Simulation summary

1. Ga3AlPAs3 (space group R3m), on the lattice of In3AlPAs3: r²SCAN (remark: without LO-TO splitting) top optical phonon 318 cm⁻¹
2. Hg6BeTe7 (space group R3m, rhombohedral): GGA-PBEsol (remark: without LO-TO splitting) top optical phonon 458 cm⁻¹
3. SnZrSe3Te (space group P3m1): r²SCAN+rVV10 (remark: without LO-TO splitting) top optical phonon 252 cm⁻¹
4. BaPdSiGe2 (space group I4mm), +3% biaxial strain in the (100) plane: MACE-MPA-0 (machine-learned potential) (remark: without LO-TO splitting) top optical phonon 237 cm⁻¹